DFT results

r²SCAN run on amorphous-phase InGaZnO4, In atom (bonded to 5 O; 3.52 Å from the defect) at an O vacancy (charge 0; the missing O was bonded to 1 In and 3 Zn; nearest metals Zn at 1.7 Å, Zn at 1.9 Å, In at 2.0 Å, Zn at 2.5 Å and Ga at 3.5 Å) (remark: such values missed their lab check, which had only other elements; a learned potential made the glass; it may ionize in a larger cell) finished: quadrupole coupling C_Q of ¹¹⁵In = 139 MHz, field-gradient asymmetry η = 0.68